DFT results

At the DFT-r2SCAN level, Sc solute at the bcc Mo Σ5 (001) twist grain boundary (most stable solute configuration, Γ = 1/0.99 atoms/nm²) shows a shortest Sc-Mo distance from the solute of 2.75 Å, a Bader charge of the Sc solute of 1.43 e and a Voronoi volume of the Sc solute of 18.3 Å³.